Calculated properties

Crystal & Symmetry & System & Theory & Remark & Result \\
\hline
non-crystalline Ga-Zn oxide of metal composition Ga:Zn = 1:1 & - & O atom (bonded to 4 Zn; 3.58 Å from the defect) at an O vacancy (charge +2; the missing O was bonded to 1 Ga and 2 Zn; nearest metals Ga at 2.3 Å, Zn at 2.4 Å, Zn at 2.9 Å, Ga at 2.9 Å and Ga at 3.1 Å) & LAK on r2SCAN geometries & such values missed their lab check; a learned potential made the glass & ¹⁷O C_Q 1.72 MHz \\
solid Ta(C5H15N2Si)2Cl3 (C5H15N2Si has SMILES CN(C)[N-][Si](C)(C)C) & - & molecular crystal, space group P21/c, 8 formula units per primitive cell & rev-vdW-DF2 & - & calculated density 1.781 g/cm³; unit cell dimension along the unique axis 10.299 Å \\
monoclinic HfO$_{2}$ & - & substitutional beryllium impurity at the hafnium site, charge -1, spin 1/2, about C1 symmetry, nucleus: Hf with 7 O at 2.03 to 2.24 Å, 2.24 Å from the atom with the most spin & hybrid DFT (HSE06) & this charge is never the stable one; the isotropic part lacks core polarization & smallest-magnitude principal value of the ¹⁷⁷Hf hyperfine tensor -9.84 MHz; ¹⁷⁷Hf A-tensor eigenvalue of intermediate magnitude -9.94 MHz; hafnium-177 hyperfine interaction tensor eigenvalue farthest from zero -12.0 MHz \\
WC & P$\bar{6}$m2, #187 & unsupported (0001) film with a thickness of 0.71 nm, made, 5 atomic layers, W-terminated on both sides, ordered F adlayer of 6.8 atoms/nm² on the top surface, T = 300 K, transport along [11$\bar{2}$0] & PBEsol on rescaled r2SCAN geometries & not checked against measurements & conductance per unit width in the ballistic limit (Fermi energy shifted by -0.2 eV) 4.80 G₀/nm; conductance per unit width in the ballistic limit (Fermi energy shifted by -0.1 eV) 5.05 G₀/nm; conductance per unit width in the ballistic limit (Fermi energy shifted by +0.1 eV) 5.35 G₀/nm; conductance per unit width in the ballistic limit (Fermi energy shifted by +0.2 eV) 4.63 G₀/nm \\